Calculated properties

According to r2SCAN, Co3GeSi2 [P21, No. 4] has a V/N of 11 Å³/atom.

At the r2SCAN level, Sn3GeMo4O16 [Pm] shows a V/N of 18 Å³/atom.

At the r2SCAN level, the (20-21) surface of CoFe5Sc3 [P-3m1, No. 164] shows an E_surf of 2.2 J/m².

According to revTPSS, Ti2BN [Pmmm, No. 47] has a calculated density of 5.01 g/cc and a total DOS at the Fermi energy of 0.39 per eV per atom.

At the r2SCAN level, the (01-15) surface of palmierite-type V2Sr3O8 (remark: about 2.6 eV less on a face of like energy; the crystal distorts in a learned potential) shows a semilocal IP of 6.80 eV and a semi-local DFT electron affinity (EA) of 2.70 eV.

According to r²SCAN+rVV10, SnSr3H2 [Cmcm, No. 63] has a calculated density of 3.98 g/cc, a decomposition energy (negative if stable) of 3 meV/atom and an E_coh per atom of 3.05 eV atom⁻¹.

According to r2SCAN, Cu2IrLa4Si3HI [R3m, No. 160] has a site magnetic moment (max.) of 0.11 μB, a μ_0M_s of 0.02 T, an absolute value of the spin polarization at E_F of 20 % and an energy gain of the FM state over the most stable alternative spin configuration of 9 meV per magnetic atom.

According to r²SCAN+rVV10, InClF2 [Cmcm, No. 63] has a V/N of 21 Å³/atom.